{"compound": "cleavage of HI* to H* + I* on Ir(111) with a preadsorbed F adlayer of areal density 13.6 nm⁻²", "system": "1.03 nm² of surface per periodic cell", "method": "rev-vdW-DF2", "remark": "this method missed its lab check on clean surfaces' barriers; any barrier to entering the layer is left out", "energy of the transition state relative to the gas-phase reactant [eV]": -1.35}
{"compound": "the reaction Si2H6* → 2 SiH3* on Si-terminated C54-TiSi2(111) precovered with 15.4 F per nm²", "system": "1.36 nm² cell", "method": "rev-vdW-DF2", "remark": "this method missed its lab check on clean surfaces' barriers; the layer has a lower arrangement that the search missed; the surface itself rearranges; counts from the reactant's rearranged layer; the top may be too high, as its layer is in a higher form than the reactant's; may include a further rebuilding of the surface; only an estimate, as no saddle converged", "energy of the transition state relative to the gas-phase reactant [eV]": 2.75}
{"compound": "CH3CH2OH* → CH2CH2OH* + H* on EtCp-precovered Rh(111) (1.9 EtCp/nm²)", "system": "1.57 nm² of surface per periodic cell", "method": "RPBE//rev-vdW-DF2", "remark": "any barrier to entering the layer is left out", "energy of the transition state relative to the gas-phase reactant [eV]": 0.92}
{"compound": "the reaction SiH2I2* → SiHI2* + H* on Si-terminated tetragonal WSi2(112) precovered with 14.5 F per nm²", "system": "1.24 nm² cell", "method": "optB88-vdW//rev-vdW-DF2", "remark": "the same calculation in rev-vdW-DF2 missed its lab check on clean surfaces' barriers; the layer has a lower arrangement that the search missed; the surface itself rearranges; counts from the reactant's rearranged layer; may include a further rebuilding of the surface; only an estimate, as no saddle converged", "energy of the transition state relative to the gas-phase reactant [eV]": 0.97, "energy of the transition state less that on the clean surface, both relative to the gas [eV]": 1.45}
{"compound": "decomposition of adsorbed BH2N(C(CH3)(NCH3))(CH3) to adsorbed BHN(C(CH3)(NCH3))(CH3) and adsorbed H over Ru(10-11)", "method": "optB88-vdW//rev-vdW-DF2", "remark": "the same calculation in rev-vdW-DF2 missed its lab check", "energy of the transition state relative to the gas-phase reactant [eV]": -3.36}
{"compound": "CH3OH* → CH3* + OH* on CH2CHCH2/Mo(321) (CH2CHCH2 precoverage = 2.7 nm⁻²)", "system": "1.11 nm² of surface per periodic cell", "method": "RPBE//rev-vdW-DF2", "remark": "a structure isn't fully relaxed; any barrier to entering the layer is left out", "energy of the transition state relative to the gas-phase reactant [eV]": 0.89}
{"compound": "surface reaction CO(ads) → C(ads) + O(ads) on Al/Co-terminated CoAl(110) with 6.6 CO per nm² coadsorbed", "system": "0.91 nm² of surface per periodic cell", "method": "optB88-vdW//rev-vdW-DF2", "remark": "the same calculation in rev-vdW-DF2 missed its lab check on clean surfaces' barriers; the layer rearranges into a higher form than its reference, and a lower one may exist; any barrier to entering the layer is left out", "energy of the transition state relative to the gas-phase reactant [eV]": 0.12}